DFT results

Crystal  Symmetry  Case  Theory  Surface energy [J m-2]
orthorhombic Mn3Fe (010)  Pmmm, no. 47  -  r²SCAN+rVV10  2.1
monoclinic HfSe2S (10-1)  P21/m, no. 11  -  r²SCAN+rVV10  0.3
cubic Ti4Zn2O (311)  Fd-3m, no. 227  -  r2SCAN  2.0
Ca4PtO6  R-3c  (12-32) surface  r2SCAN  1.3
triclinic Lu4Hf3O12 (20-1)  P-1, no. 2  -  r2SCAN  1.3
orthorhombic Hf2ZrO (021)  Cmmm, no. 65  -  r2SCAN  2.0
orthorhombic Pd2Se3 (101)  Pbcn, no. 60  -  r²SCAN+rVV10  0.7
cubic Y4PtAl (211)  F-43m, no. 216  -  r2SCAN  1.2